Computed values

r2SCAN run on BaPt₂Al [Pmmn] finished: magnitude of CQ(Al) = 9.85 MHz, highest pure quadrupole resonance frequency of aluminum = 2.95 MHz
r2SCAN+rVV10 run on KPdHCl6 [P-1] finished: magnitude of CQ(H) = 0.036 MHz, highest pure quadrupole resonance frequency of hydrogen = 0.030 MHz
r2SCAN run on LaRh2IrAl4 [R-3m] finished: number of 5d electrons per lanthanum atom in filled states = 2.2, La 5d-band center vs. EF (occupied states) = -1.53 eV, number of 4f electrons per lanthanum atom in filled states = 0.1, La 4f-band center vs. EF (occupied states) = -1.30 eV, number of 4d electrons per rhodium atom in filled states = 8.5, Rh 4d-band center vs. EF (occupied states) = -2.77 eV
r2SCAN run on Sr₈PdPt₂ [C2/m] finished: electronic density of states at the Fermi level N(EF) = 0.51 per eV per atom
r2SCAN+rVV10 run on La₄Sb₂Te [I4̄2d] finished: bulk elastic modulus = 61 GPa
HSE06 run on CuCoBr₄ [I4̄] finished: largest sphere-integrated Co moment magnitude = 2.61 μ_B, largest sphere-integrated Cu moment magnitude = 0.58 μ_B
r2SCAN run on Mg₂In₃TiS₈ [R3̄m] finished: average Bader volume of Mg = 6.6 Å³, average Bader volume of In = 14.9 Å³, average Bader volume of Ti = 10.1 Å³, average Bader volume of S = 29.9 Å³
r2SCAN run on Cs2C2 [P-62m] finished: effective mass of electrons in the (001) plane = 0.66 m₀, electron effective mass along the c axis = 0.99 m₀
HSE06 run on MgHgZn₂S₄ [I4̄2m] finished: theoretical minimum direct band gap = 2.68 eV, theoretical band-gap energy (incl. SOC) = 2.66 eV, theoretical minimum direct band gap with spin-orbit coupling = 2.66 eV
r2SCAN run on ScHfAl6 [P4/mmm] finished: modulus of rigidity (G) = 75.7 GPa, Young modulus = 183 GPa, ν = 0.21, D_calc = 4.74 g/cm³, incompressibility K = 103 GPa, universal anisotropy index (5G_V/GR + KV/KR − 6) = 0.00
r2SCAN run on Sc₅Mg₂Pt₂Ag [P4/mbm] finished: colour parameter L* = 77, redness (a*) = -1, b* = 3, colour coordinate C* (CIELAB) = 3
r2SCAN run on Pu₃MgAu₄ [Pmmm] finished: distance between the nearest magnesium and gold atoms = 2.89 Å, distance between the nearest plutonium and gold atoms = 3.15 Å, nearest-neighbour spacing d(Pu–Pu) = 3.15 Å
r2SCAN run on K₂Ni₂HfSe₄ [P1̄] finished: absolute local spin moment on Ni including SOC = 0.85 μ_B
r2SCAN+rVV10 run on C₁₅H₁₅NO₆S [P1̄] finished: CBM effective mass = 9.40 m₀
r2SCAN+rVV10 run on C₁₂H₁₀N₂S₂ [P2₁] finished: density of states effective mass for electrons = 15 m₀, effective density of states for electrons at T = 300 K = 1.5e+21 cm⁻³, energy of the next conduction band above the lowest one = 0.00 eV, hole effective mass mp* = 6.8 m₀, density of states effective mass of holes = 5.2 m₀, effective density of states in the valence band at 300 K = 2.9e+20 cm⁻³
r2SCAN run on NbMo [P4/nmm] finished: heat of formation = -0.09 eV per atom
r2SCAN run on YMg2Ga3 [P-3m1] finished: intensity reflection coefficient at 450 nm = 69 %, intensity reflection coefficient at 550 nm = 65 %, intensity reflection coefficient at 633 nm = 65 %, intensity reflection coefficient at 650 nm = 65 %
r2SCAN run on MgTa₅C₆ [C2/m] finished: interband contribution to ε2 at 3 eV = 8.1, interband contribution to ε2 at 5 eV = 12
r2SCAN+U run on NaZnCrF₆ [P3̄1c] finished: Vzz(F) = -7.31 ×10²¹ V/m², fluorine electric field gradient (EFG) asymmetry parameter = 0.81
r2SCAN run on La2YMg9 [R-3m] finished: optical dielectric constant (real part, 633 nm) = -11, absorptive part ε2 of the complex permittivity for 633 nm light = 19
r2SCAN+U+rVV10 run on nickel hexachlorostannate (NiSnCl₆) [P3̄1c] finished: E_hull = 0.0 meV/atom, D_calc = 3.39 g/cm³, heat of formation with spin-orbit effects included = -1.104 eV per atom
r2SCAN run on CuAu₅Zn₄ [P4/mmm] finished: heat of formation = -0.19 eV per atom
r2SCAN run on BeSe [P42/mnm] finished: Vzz(Be) = -0.07 ×10²¹ V/m², beryllium electric field gradient (EFG) asymmetry parameter = 0.76, magnitude of CQ(Be) = 0.089 MHz, highest pure quadrupole resonance frequency of beryllium = 0.049 MHz, Vzz(Se) = -4.23 ×10²¹ V/m², selenium electric field gradient (EFG) asymmetry parameter = 0.65
r2SCAN shifted to the HSE06 gap run on Au₂B₂Se₃S [C2] finished: refractive index at 589 nm for light polarized almost perpendicular to the bc plane = 3.33, 589 nm refractive index for polarization 8° off the c-axis = 3.55, refractive index nb at 589 nm = 3.57
r2SCAN+U+rVV10 shifted to the HSE06 gap run on Rb₃NaCo₂Br₈ [P3̄m1] finished: long-wavelength index of refraction = 1.70, clamped-ion dielectric permittivity ε(∞) = 2.88, optical constant n at 589 nm = 1.73, Δn(λ → ∞) = 0.033, optical birefringence at 589 nm = 0.036, Abbe number = 31
r2SCAN+rVV10 run on C19H14IN [P-1] finished: density of states effective mass for electrons = 8.4 m₀, effective density of states for electrons at T = 300 K = 6.1e+20 cm⁻³, energy of the next conduction band above the lowest one = 0.11 eV, hole effective mass mp* = 5.7 m₀, density of states effective mass of holes = 6.5 m₀, effective density of states in the valence band at 300 K = 4.1e+20 cm⁻³
r2SCAN run on SrAg₂Zn₃ [P6/mmm] finished: bulk elastic modulus = 68 GPa
r2SCAN run on InGa [C2/m] finished: volume-normalised absorption cross-section of a small spherical particle in water over 400–700 nm = 5.5 μm²/μm³, volume-normalised absorption cross-section of a small spherical particle in water over 700–1350 nm = 1.7 μm²/μm³
r2SCAN run on MgIrF6 [R-3] finished: m(Ir) = 0.52 μ_B, m(F) = 0.04 μ_B
r2SCAN+rVV10 run on C₁₄H₁₀Br₂Cu₂N₄ [C2/c] finished: elastic constant C46 = 1.5 GPa
r2SCAN run on SrPtCu₂ [R3m] finished: theoretical energy gap = 0.00 eV
r2SCAN run on CaNbO₃ [R3c] finished: cell volume per atom = 12.4 Å^3/atom